First-principles data

Task: estimate the TASK result for orthorhombic Mg2O3Ta in Immm (on the lattice of Mg2VO3) (remark: doubtful: a missing or small moment may come from starting with too little spin, or none).
Answer: density of states within about 0.4 eV of the Fermi energy 0.278 states/eV per atom

Q: What does DFT-PBEsol give for orthorhombic C4In8S2SeTe in Imm2?
A: The density of states within about 0.4 eV of the Fermi energy is 0.255 states/eV per atom.